DFT results

Nb$_{2}$LiNaO$_{4}$ (space group P-6m2, no. 187) (periodic 2/2 multilayer) was studied in PBEsol, where its density equals 5.745 g/cm³, its mean distance to the nearest neighbour equals 2.148 Å, its lattice constant a equals 2.919 Å, its lattice constant c equals 21.91 Å, its mean distance from Li to its 6 nearest neighbours equals 2.117 Å and its mean distance from Na to its 6 nearest neighbours equals 2.316 Å.
Within HSE06+D3, BSCl (space group P2$_{1}$/m, no. 11) is found to have a mean distance from the Cl site to its first shell of neighbours of 1.757 Å.
Within PBEsol, SnZnLi$_{2}$S$_{3}$Se (space group P1, no. 1) is found to have a bulk modulus of 40 GPa.
TlCo$_{3}$Mn$_{2}$ (space group Cmmm, no. 65) (in the Mn$_{2}$Co$_{3}$Al lattice) was studied in r2SCAN, where its density of states within about 0.2 eV of the Fermi level equals 0.694 states/eV per atom, its spin polarisation near the Fermi level equals 15.40 % and its largest spin moment on one atom equals 3.068 μB.
GeSe$_{2}$ (space group R-3m, no. 166) (in the PtSe$_{2}$ lattice) was studied in r2SCAN+rVV10, where its lowest optical phonon at the zone centre (negative if imaginary) equals 103.8 cm⁻¹.
HfAl$_{2}$ZnN$_{4}$ (space group I-42m, no. 121) was studied in PBEsol, where its lowest optical phonon at the zone centre (negative if imaginary) equals 166.7 cm⁻¹, its mean electronic relative permittivity equals 5.891, its long-wavelength refractive index (mean over directions) equals 2.427 and its birefringence (extraordinary less ordinary index) equals 0.037.
Mo$_{3}$HfSe$_{2}$Te$_{6}$ (space group P3m1, no. 156) was studied in r2SCAN+rVV10, where its density of states within about 0.4 eV of the Fermi level equals 0.211 states/eV per atom.
Ag$_{4}$PdCa (space group F-43m, no. 216) was studied in OFR2, where its volume equals 18.7 Å³ per atom.
Pd$_{2}$ZrCeSb$_{2}$ (space group C2/m, no. 12) ([11-20] axis strained uniaxially by -3%) was studied in HSE06, where its calculated band gap equals 0.00 eV.
Within PET-OMat-S (machine-learned potential), AuRhCo$_{2}$Ba$_{2}$B$_{4}$ (space group C222, no. 21) is found to have a bulk modulus of 88 GPa.
Within HSE06, SnHgAg$_{2}$S$_{2}$Te$_{2}$ (space group Fmm2, no. 42) is found to have an electron effective mass of 0.08 electron masses.
Within r2SCAN, VGe2 (space group P6222) is found to have a density of states within about 0.4 eV of the Fermi level of 0.494 states/eV per atom.
RhY$_{2}$Si$_{2}$ (space group P4/mbm, no. 127) was studied in HSE06, where its density of states within about 0.2 eV of the Fermi level equals 0.404 states/eV per atom.
Within HSE06, Pb2CdSnTe4 (space group P4mm) is found to have a volume of 32.4 Å³ per atom.
Within HSE12s, D019 Ti3Ga (space group P63/mmc) is found to have a calculated band gap of 0.00 eV.
Within PBEsol, CoPdZn2N (space group P4/mmm) is found to have a bulk modulus of 164 GPa.
LaHfNbO6 (space group P-31c) (-1% biaxial strain in the (0001) plane) was studied in r2SCAN, where its strain normal to the (0001) plane equals 1.253 %.
Ga$_{2}$Ru$_{2}$LuB (space group P4/mmm, no. 123) was studied in WC, where its density of states within about 0.2 eV of the Fermi level equals 0.305 states/eV per atom.
Within PET-OMAD-S (machine-learned potential), MoNbCN (space group R3m, no. 160) (under 5 GPa) (remark: without LO-TO splitting) is found to have a highest zone-center phonon of 710 cm⁻¹.
Within WC, TiScB$_{4}$ (space group P6/mmm, no. 191) (remark: doubtful: it includes the strain energy of another functional's geometry) is found to have a formation energy of -1.04 eV per atom.
Within r2SCAN+D3(BJ), ordered NbTe$_{0.25}$S$_{1.75}$ (space group P3m1, no. 156) is found to have a volume of 20.5 Å³ per atom.
Within r2SCAN, Al$_{4}$CuIr (space group P4/mcc, no. 124) is found to have a lowest optical phonon at the zone centre (negative if imaginary) of 66.73 cm⁻¹.
Y2Cl2I3Br (space group P1) was studied in HLE16 (remark: doubtful), where its hole mass (harmonic mean over directions) equals 2.127 m_e.
CuMgF$_{4}$ (space group P2$_{1}$/c, no. 14) was studied in PBEsol, where its bulk modulus equals 93 GPa.